DFT results

formula  system  functional  remark  NQCC C_Q for Ga-71 [MHz]  asymmetry parameter η of the electric field gradient tensor
amorphous InGaZnO₄ cooled from the melt at 270 K/ps  Ga atom (bonded to 4 O at 1.82 to 1.88 Å), defect-free, melt-quenched sample 8  r2SCAN  such values missed their lab check; a learned potential made the glass  14.1  0.89